| crystal | theory | remark | thermochemical threshold at 0 K [eV] |
|---|---|---|---|
| the gas-phase dissociative ionization e⁻ + HfCl3(NSi2H6) → HfCl3⁺ + NSi2H6 + 2 e⁻ | CCSD(T)//ωB97X-D3(BJ) | not checked against measurements | 12.88 |